With PBEsol, we obtain for Si₃Ge₇C₂ in Cm a density of states within about 0.4 eV of the Fermi level of 0.123 states/eV per atom.
Calculations on La₄FeRu₃Si₄ in I4̄2m with MS2 yield a density of states within about 0.4 eV of the Fermi level of 0.656 states/eV per atom.
With r²SCAN, we obtain for In₂Al₄N₅P in P3m1 a density of states within about 0.4 eV of the Fermi level of 0.037 states/eV per atom.
With PBE, we obtain for LuCu₆Al₆ in Immm (-0.8% (001) biaxial strain) a density of states within about 0.4 eV of the Fermi level of 0.281 states/eV per atom, an energy relative to the unstrained cell of 1.536 meV/atom and a mean in-plane stress, positive in tension of -1.956 GPa.
With PBE, we obtain for Ta₉Co₂S₆ in P6̄2m (-0.75% (0001) biaxial strain) a density of states within about 0.4 eV of the Fermi level of 0.524 states/eV per atom, an energy relative to the unstrained cell of 1.336 meV/atom and a mean in-plane stress, positive in tension of -1.439 GPa.
With PBEsol, we obtain for TaNSe in P21/c (+1.6% uniaxial strain along [010]) a density of states within about 0.4 eV of the Fermi level of 0.136 states/eV per atom, an energy relative to the unstrained cell of 2.180 meV/atom and a uniaxial stress, positive in tension of 3.203 GPa.
Calculations on HfWC2 in P3m1 with r²SCAN yield a density of states within about 0.4 eV of the Fermi level of 0.296 states/eV per atom.
Calculations on Ti₄Y₂O₉ in R3 with PBEsol yield a density of states within about 0.4 eV of the Fermi level of 0.463 states/eV per atom.